First-principles data

Ca6SeTe2S3 (space group C2)
functional: PET-OMat-S (machine-learned potential)
speed of sound (shear waves, polycrystal): 2.979 km/s
Debye temperature from elastic wave velocities: 327.5 K